Calculated properties

Q: What does SevenNet-0 (machine-learned potential) give for BaZrAs2 in P6_3/mmc?
A: The cell volume per atom is 27.6 Å³ per atom.

Task: estimate the HSE06 result for HfZrNi2Cu2Al2 in P-3m1 ((2,2) superlattice).
Answer: cell volume per atom 14.8 Å³ per atom